First-principles data

Crystal; Space group; Case; lab value; Functional; Remark; Result
Cs₄SnTeS₃; R3m, rhombohedral; -; -; DFT-HSE06; -; calculated energy band gap 2.81 eV
stannite Cu₂ZnGeTe₄; -; -; -; mBJ; -; "calculated largest Eg near the Fermi energy 0.432 eV; calculated ε(lowest unoccupied) − ε(highest occupied) 0.084 eV"
zinc-blende MgSe; -; -; band gap 4.0 eV (zincblende); RPBE; -; calculated Eg^dir 2.860 eV
W₆Mo; C2/m, monoclinic; -; -; DFT-r2SCAN; -; DOS within ~0.4 eV of EF 0.441 states/eV per atom
CdZn3O4; P3m1; -; -; DFT-PBEsol; -; cell volume per atom 12.8 Å3/atom
TiV₃Al₂C₂; P3m1, trigonal; Cd(Al) (next to 6 Al and 6 V), 1 out of 8; -; AM05; -; DOS within ~0.4 eV of EF 0.513 states/eV per atom
CoNiGeSi(110) slab; Pmm2, orthorhombic; 6.7 Å thin film; -; DFT-PBEsol; -; surface energy 1.26 J/m^2
CuO; P42/mmc; (101) surface, 7.7 Å film; CuO (tenorite, C2/c): work function 5.3 eV; DFT-PBE; -; vacuum work function 5.39 eV
CsCl-type CsBr(110) slab; Pm3̄m, cubic; 6.0 Å thin film; -; PBE+D3(BJ); -; conduction band minimum below the vacuum level 1.20 eV
InGaAl₄N₆; Cm, monoclinic; -; -; LAK; doubtful: it includes the strain energy of another functional's geometry; ΔHf -1.17 eV atom⁻¹
Li3Bi; P63/mmc; (0001) surface, 17.0 Å film; Li3Bi (Fm-3m): ionisation energy 3.6 eV (photoemissive threshold); PBE+D3(BJ); -; E_vac − E_VBM 2.73 eV
Mg₂ZnO₃(001) slab; Immm, orthorhombic; 13.5 Å thin film; -; DFT-PBEsol; -; "mean nearest-neighbour distance 2.060 Å; film thickness (nucleus to nucleus) 11.96 Å; minimum atomic pair distance r_min 1.997 Å"
Li2BaMgAsPO8; P3; Hg substituting for Li (site 1 of 2), 16.7% Hg; -; DFT-PBEsol; -; "total magnetization of the cell 0.999 Bohr magnetons; maximum local spin moment 0.357 Bohr magnetons"
In₂PSb(112̄0) slab; P3m1, trigonal; 4.4 Å thin film; -; RPBE; -; calculated Eg^dir 1.706 eV
CaCN2; C2/m; neutral C vacancy, under -0.5% of biaxial strain in the (0001) plane, 32-atom cell; -; DFT-PBEsol; -; "mean outward NN displacement Δr around the defect -0.597 Å; largest host-atom relaxation distance 0.597 Å"
KRbWCl₆; F4̄3m, cubic; vanadium substitutional on tungsten, 1 out of 4; -; DFT-PBEsol; -; "lattice parameter along the a axis 9.796 Å; avg. dopant–NN distance (6 neighbors) 2.357 Å; atomic volume change ΔΩ/Ω0 0.996 %"
Cd2Mg5Zn3Te10; Pm; -; -; DFT (LDA); -; average electron effective mass 0.11 m_e
BN; -; Si(B) in a sheet, 1 out of 16; -; r2SCAN+rVV10; -; "total magnetization of the cell 1 Bohr magnetons; maximum local spin moment 0.251 Bohr magnetons"
TaNb₃N₄; Pmm2, orthorhombic; neutral V(N) (next to 5 Nb and 1 Ta), 32-atom supercell, referenced to the pure elements; -; RPBE; doubtful: it includes the strain energy of another functional's geometry; formation energy 4.37 eV
In₅AlN₆; R3, rhombohedral; neutral V(In) (site 1 of 3), supercell of 24 atoms; -; DFT-PBE; -; "total magnetization of the cell 3 Bohr magnetons; maximum local spin moment 0.790 Bohr magnetons"
Se; C2, monoclinic; -; -; DFT-PBE; -; highest phonon frequency at q = 0 for the cell used in the calculation 234.0 cm⁻¹
Cd₃SSeTe(010) slab; Imm2, orthorhombic; 4.4 Å thin film; -; PW91; doubtful: it includes the strain energy of another functional's geometry; surface energy 0.22 J/m^2
Mo4Re; C2/m; (100) surface, 12.7 Å film; -; DFT-PBEsol; -; "mean nearest-neighbour distance 2.588 Å; film thickness (nucleus to nucleus) 11.10 Å; minimum atomic pair distance r_min 2.504 Å"
FeNi₂Al₃; P3̄m1, trigonal; -; -; DFT-PBEsol; -; cell volume per atom 11.6 Å3/atom
ScGeSbTe₄; R3m, rhombohedral; Hg(Sb), 1 out of 4; -; MACE-MPA-0 (machine-learned potential); doubtful: it includes the strain energy of another functional's geometry; ΔE_sub -0.16 eV
Pb2CO3Br2; P4/mbm; -; -; HSE06@PBE; -; "calculated largest Eg near the Fermi energy 3.749 eV; calculated ε(lowest unoccupied) − ε(highest occupied) 3.749 eV"
Ga₃BP₄; P4̄3m, cubic; -; -; DFT-r2SCAN; -; average electron effective mass 0.27 m_e
BiSb₃Te₄Se₂; -; nanosheet; -; DFT-PBEsol; -; "mean nearest-neighbour distance 2.870 Å; out-of-plane distance between the outermost atoms 7.535 Å; lattice parameter along the a axis 4.189 Å; unit-cell edge length b 7.251 Å; average nearest-neighbor distance around Te (CN = 3) 3.063 Å; average nearest-neighbor distance around Se (CN = 3) 2.815 Å"
GaLuIn₂O₆; R3, rhombohedral; -; -; PBE+D3; -; calculated energy band gap 1.88 eV
TiMoSi₂(100) slab; Pmn2₁, orthorhombic; 7.9 Å thin film; -; DFT-r2SCAN; -; vacuum work function 4.33 eV
Ti₂MoSi₆; C222, orthorhombic; -; -; DFT-PBEsol; -; ΔHf -0.66 eV atom⁻¹
MoSSe; Cm; sheet, 2 layers; -; DFT (LDA); doubtful; E_vac − E_VBM 5.22 eV